Simulation summary

## tetragonal rutile tin(IV) oxide, point defect Co_Sn, charge +1, spin 1, about C2v symmetry, nucleus: Sn with 6 O at 2.05 to 2.11 Å, 3.7 Å from the atom with the most spin, mean of 4 alike
r2SCAN on HSE06 geometries results
remark: the ground state is unsure; the isotropic part lacks core polarization
a_iso(¹¹⁹Sn): 6.06 MHz
anisotropic ¹¹⁹Sn hyperfine coupling constant b (A∥ = a + 2b): -0.24 MHz

## monoclinic hafnium(IV) oxide, S_O–Sn_Hf center, charge -1, spin 1/2, on the O site with 3 Hf at a mean 2.08 Å, about C1 symmetry, nucleus: Sn with 4 O at 2.04 to 2.27 Å and 1 S at 2.38 Å, part of the defect and with the most spin
DFT-HSE06 results
remark: this charge is never the stable one; the isotropic part lacks core polarization
a_iso(¹¹⁹Sn): -21663 MHz
anisotropic ¹¹⁹Sn hyperfine coupling constant b (A∥ = a + 2b): -70.5 MHz

## α-quartz SiO2 (space group P3221), Sn on Si's site next to Sn on Si's site, charge -1, spin 1/2, about C1 symmetry, nucleus: Sn with 4 O at 1.94 to 2.03 Å, part of the defect, 2.03 Å from the atom with the most spin
PBEsol on HSE06 geometries results
remark: a lower, rearranged state exists; the isotropic part lacks core polarization
a_iso(¹¹⁹Sn): -4876 MHz
anisotropic ¹¹⁹Sn hyperfine coupling constant b (A∥ = a + 2b): -89.8 MHz

## HfSiO4 (space group I41/amd), Sn on Hf's site, charge +1, spin 1/2, about C1 symmetry, nucleus: Sn with 7 O at 2.04 to 2.22 Å, part of the defect, 2.81 Å from the atom with the most spin
DD-PBE0 on HSE06 geometries results
remark: the isotropic part lacks core polarization
a_iso(¹¹⁹Sn): 43.5 MHz
anisotropic ¹¹⁹Sn hyperfine coupling constant b (A∥ = a + 2b): 2.86 MHz

## β-gallium sesquioxide, Mg_Ga–Sn_Ga center, charge +1, spin 1/2, on the Ga site with 6 O at a mean 2.00 Å and the Ga site with 6 O at a mean 2.00 Å, about C1 symmetry, nucleus: Sn with 6 O at 1.99 to 2.11 Å, part of the defect, 4.82 Å from the atom with the most spin
DFT-HSE06 results
remark: the isotropic part lacks core polarization
a_iso(¹¹⁹Sn): 1.39 MHz
anisotropic ¹¹⁹Sn hyperfine coupling constant b (A∥ = a + 2b): -0.21 MHz